Simulation summary

Compound & Space group & Case & measured & Theory & Remark & Result \\
\hline
ScInGa2O6 & R3 & - & - & PBEsol & doubtful & directional harmonic mean hole mass ⟨1/m$_h$*⟩⁻¹ 2.057 m0 \\
CaLa$_2$SnO$_6$ & P2$_1$/c, #14 & - & - & PBE & doubtful & directional harmonic mean hole mass ⟨1/m$_h$*⟩⁻¹ 2.604 m0 \\
Ca$_2$WMoO$_8$ & C2, #5 & -2.4% uniaxial strain along [010] & - & optB88-vdW & - & directional harmonic mean hole mass ⟨1/m$_h$*⟩⁻¹ 3.382 m0 \\
Zn2InGaO5 & P63/mmc & +3% biaxial strain in the (0001) plane & - & PBE+D3(BJ) & - & directional harmonic mean hole mass ⟨1/m$_h$*⟩⁻¹ 2.913 m0 \\
InGa2P3 & Cmc21 & +1% uniaxial strain along [100] & - & PBE & - & directional harmonic mean hole mass ⟨1/m$_h$*⟩⁻¹ 0.205 m0; strain energy 0.714 meV/atom; σ (uniaxial, tension positive) 1.093 GPa \\
MgGeO$_3$ (magnesium metagermanate) & P4mm, #99 & - & - & LDA & doubtful & directional harmonic mean hole mass ⟨1/m$_h$*⟩⁻¹ 1.147 m0 \\
BaSrHfTiO$_6$ & Pmmm, #47 & +2% biaxial strain in the (100) plane & - & r2SCAN & doubtful & directional harmonic mean hole mass ⟨1/m$_h$*⟩⁻¹ 1.350 m0 \\
Ba$_3$AsPO$_8$ & R3m, #160 & - & - & PBEsol+D3 & - & directional harmonic mean hole mass ⟨1/m$_h$*⟩⁻¹ 2.463 m0 \\
GeO$_2$ (germania) & C222$_1$, #20 & -2% biaxial strain in the (001) plane & - & PBEsol & doubtful & directional harmonic mean hole mass ⟨1/m$_h$*⟩⁻¹ 4.517 m0 \\
wurtzite ZnO & P63mc & - & hole mass 0.59 m_e (wurtzite, single value) & PW91 & - & directional harmonic mean hole mass ⟨1/m$_h$*⟩⁻¹ 0.485 m0 \\
KLiNb$_2$O$_6$ & C2, #5 & - & - & r2SCAN & doubtful & directional harmonic mean hole mass ⟨1/m$_h$*⟩⁻¹ 1.776 m0 \\
ZrTi3O8 & Immm & -1% biaxial strain in the (001) plane & - & r2SCAN & - & directional harmonic mean hole mass ⟨1/m$_h$*⟩⁻¹ 2.212 m0; strain energy 4.792 meV/atom; avg. in-plane stress (+ = tension) -6.654 GPa \\
Cu2Se & Pn-3m & at 1.5 GPa & Cu2Se (α, Fm-3m) at ambient pressure: hole mass 0.5 m_e & PBE & doubtful & directional harmonic mean hole mass ⟨1/m$_h$*⟩⁻¹ 0.775 m0 \\
Mg$_2$GaAl$_3$O$_8$ & C2/m, #12 & -1.6% biaxial strain in the (100) plane & - & LDA & doubtful & directional harmonic mean hole mass ⟨1/m$_h$*⟩⁻¹ 1.672 m0 \\
MgCdZn$_2$O$_4$ & P3m1, #156 & P3m1 order with 30% unlike pairs & - & PBEsol & doubtful: the gap is so narrow that the bands may be inverted & directional harmonic mean hole mass ⟨1/m$_h$*⟩⁻¹ 0.562 m0 \\
TiSiO$_4$ (titanium orthosilicate) & P2, #3 & +3% biaxial strain in the (010) plane, other dimensions held & - & LDA & doubtful & directional harmonic mean hole mass ⟨1/m$_h$*⟩⁻¹ 2.278 m0 \\